compound, symmetry, system, method, remark, result
amorphous InGaZnO4 (cooled at 270 K/ps), -, "O atom (bonded to 1 In and 2 Ga; 3.99 Å from the defect) at interstitial H (charge +1; as a hydroxyl; nearest metals Zn at 2.3 Å, Zn at 2.4 Å, Ga at 2.5 Å, Ga at 2.8 Å and In at 3.2 Å)", r²SCAN, such values missed their lab check; a learned potential made the glass, ¹⁷O NMR quadrupolar coupling parameter C_Q -2.93 MHz; quadrupolar asymmetry parameter ηQ 0.45
oxygen vacancy (V_O) close to the interface between amorphous Al₂O₃ and amorphous In₃GaZn₂O₈, -, "1.4 Å deep in the a-In₃GaZn₂O₈ layer measured from interface 2, bonded to 1 Ga, 2 In and 1 Zn", TASK, one site in one model; the glass itself may hold the carrier; not converged with the cell's size; a lower structure may be missing; the same calculation in HSE06 missed its lab check, (+2/0) charge transition level above the VBM of amorphous In₃GaZn₂O₈ 1.35 eV
the intermediate in the aqueous cleavage of the Si-Br bond of Si(SiH3)3-Br (a cluster model of silicon after a halogen's etch) by H3PO4, -, "3 further explicit waters, etchant at 1 mol/L, associative path; at this point: adduct", ωB97M-V/SMD//B3LYP-D4, -, bond order (Wiberg) of the Si–Br linkage to the departing fragment 0.21; central Si atomic charge (IAO) 0.38 e; IAO atomic charge on the departing Br atom -0.71 e; Wiberg bond order of the new Si–O bond 0.51
wurtzite AlN, -, "B atom occupying an Al lattice site, charge +1, spin 1/2, about Cs symmetry, nucleus: Al with 4 N at 1.87 to 1.90 Å, 1.9 Å from the atom with the most spin", r2SCAN on HSE06 geometries, the isotropic part lacks core polarization, a_iso(²⁷Al) -25.7 MHz; axial part b of the aluminum-27 hyperfine interaction (A∥ = A_iso + 2b) 1.17 MHz
clean (0001) surface of ruthenium, -, "band of the skeletal bend at B bonded to two F and Ru (mixed with the skeletal bend at Ru bonded to B and 9 Ru; the lower in wavenumber of 2 such; one mode per cell) at the reacting site before the step F* + BF2* → BF3 (earlier: BF3 dissociates at its bond to F), in-plane cell area of 1.0 nm²", rev-vdW-DF2, not checked against measurements, IR intensity per cell with the field normal to the surface 0.0 km/mol
wurtzite GaN with La on 16.7% of the cation sites, -, "(0001) film at +2% biaxial strain, one quasi-random Ga40La8N48 cell, single domain", r2SCAN+rVV10, this method missed its lab check, "d33,eff of a clamped film along the film normal 4.29 pm/V"
TiN(001)/monoclinic HfO₂(010)/TiN(001) capacitor with excess oxygen (3.7 atoms/nm²), -, O atom (bonded to 1 Ti at 1.93 Å and 2 Hf at 2.13 to 2.25 Å; 3.1 Å from the defect's centre; 2.1 Å into the monoclinic HfO2(010) from the electrode's outer plane) at O on N's site (in the electrode's outer plane) in a stack, LAK ΔSCF on r2SCAN geometries, atoms' shifts narrowly missed their lab check; one small model of the interface, XPS binding-energy shift of O 1s from the same atom's defect-free value 0.05 eV
"gadolinium–germanium co-doped tetragonal ZrO₂ (P42/nmc), on 6.25% and 3.12% of cation sites respectively, with 1.56% of O sites vacant as compensation", -, "zero pressure, one Zr₂₉Gd₂GeO₆₃ SQS", r2SCAN+rVV10, not checked against measurements, shortest axis of the pseudocubic unit cell 5.106 angstrom; middle pseudocubic lattice parameter 5.106 angstrom; length of the longest pseudocubic cell edge 5.175 angstrom
isolated system of one neutral carbon atom and one neutral barium atom, -, "lowest state found, impact parameter b = 0, vs. Ecm", scalar-relativistic ωB97M-V, not checked against measurements, r_min at 1000 eV 0.4401 angstrom; r_min at 3000 eV 0.2794 angstrom
the gas-phase dissociative electron attachment e⁻ + ZnEt(NEtMe) → Zn(NEtMe) + C2H5⁻, -, -, PBE0-D3(BJ)//ωB97X-D3(BJ), not checked against measurements, 0 K thermochemical limit for the reaction 3.27 eV
"HCl adsorbed on (112)-oriented, Si-terminated tetragonal MoSi₂ after prior adsorption of 4.8 Cl atoms/nm²", -, in-plane cell area 1.24 nm², rev-vdW-DF2, -, Cl-H bond length of the adsorbed species 1.31 angstrom
gaseous dichlorobis(cyclopentadienyl)hafnium (HfCp2Cl2), -, "Hf atom (bonded to 2 Cl and 10 C), isolated molecule", PBEsol ΔSCF on r2SCAN+rVV10 geometries, "its lab check passed, but lacked some of these elements; less sure for a transition metal in a compound", Hf 4f7/2 BE shift from Hf with 4 bonded Cl neighbors in HfCl₄ vapor -1.94 eV
one Cr adatom on free-standing monolayer 1H-MoS₂ with one Mo replaced by Nb, -, -, rev-vdW-DF2 on r2SCAN+rVV10 geometries, the same calculation in r2SCAN+rVV10 missed its lab check, "binding energy at the global-minimum site with respect to the free atom, positive if bound 3.02 eV; transition-state energy for penetration relative to the free atom 0.37 eV; ΔE at the most stable site, relative to an adatom on the defect-free sheet -1.63 eV; energy at the through-sheet saddle point with respect to an adatom on the defect-free sheet 1.75 eV"
Br substitutional at the Se site of freestanding single-layer 1T-HfSe₂, -, -, r2SCAN+rVV10, depends on the cell's size; not checked against measurements, formation energy in the 0 charge state from solid Br and solid Se 0.13 eV
clean Si(111)-2×2 with adatoms, -, "band of the rock of GeH3 bonded to Si (2 modes per cell) at the reacting site after the step GeH4(g) → GeH3* + H* (at an adatom and the nearest rest atom (bare Si and bare Si)), in-plane cell area of 1.5 nm²", rev-vdW-DF2, not checked against measurements; the product may have lower forms, IR intensity per cell with the field normal to the surface 0.0 km/mol
Ta₂N, "P-31m, No. 162", "Au atom occupying a Ta lattice site, rich limits from the elemental reference phases or the onset of spontaneous vacancy formation, neglecting secondary compound phases", PBEsol on r2SCAN geometries, not checked against measurements, "defect formation energy of dissolved Au, Ta-rich chemical potentials, bulk Au reference 3.41 eV; defect formation energy of dissolved Au, N-rich chemical potentials, bulk Au reference 1.82 eV"